DFT results

Al1 Mn1 (space group Pm-3m, #221), substitutional Li impurity at the Al site (LiAl), 1 of 16 replaced / v2-sregTM / density of states within about 0.4 eV of the Fermi level: 0.787 states/eV per atom / spin polarisation near the Fermi level: -69.43 % / net spin moment of the cell: 32.26 μB / largest spin moment on one atom: 2.199 μB
chalcopyrite ZnGeSb2, substitutional Sn impurity at the Sb site (SnSb), 1 of 16 replaced / DFT (LDA) (remark: doubtful: it includes the strain energy of another functional's geometry) / substitution energy: 0.4 eV